Simulation summary

Formula; Symmetry; System; Method; Remark; Highest optical phonon frequency at Γ [1/cm]
HgZn8; I4/mmm; -; DFT (r2SCAN); without LO-TO splitting; 164
InAlO3; R3m; ε_[11-20] = +1%, uniaxial; DFT (r2SCAN); without LO-TO splitting; 671
AlScIn2N4; P2/m; -; DFT (r2SCAN); without LO-TO splitting; 659
Co3Si; Pm-3m; -; DFT (r2SCAN); without LO-TO splitting; 320